RPBE at r²SCAN's lattice predicts that the point defect Nᵢ in β-Ga₂O₃ (C2/m, No. 12) (q = -1, 3-coordinate O site, point group Cs) has a N-O bond distance at the defect site of 1.427 Å.